Computed values

Calculations on MoOCl4 adsorbed on Mo(110) with an Cl precoverage of 5.3 nm⁻² (surface cell area 1.12 nm²) with rev-vdW-DF2 (remark: this method missed its lab check on clean surfaces; the layer rearranges into a higher form than its reference, and a lower one may exist; it may split as it lands; an adsorbed state may be short-lived) yield a coverage-induced change in adsorption energy from the clean surface (positive if weaker) of 1.52 eV.
With RPBE//rev-vdW-DF2, we obtain for Ru(acetylacetonato)3 on (0001)-oriented Ru with predeposited Si at an areal density of 12.6 atoms/nm² (1.59 nm² cell, acac: acetylacetonate) (remark: the same calculation in rev-vdW-DF2 missed its lab check on clean surfaces; the surface itself rearranges; an adsorbed state may be short-lived; the layer has a lower arrangement that the search missed; the search may have missed a lower arrangement of the layer; it binds differently on the clean surface) a coverage-induced change in adsorption energy from the clean surface (positive if weaker) of -0.65 eV.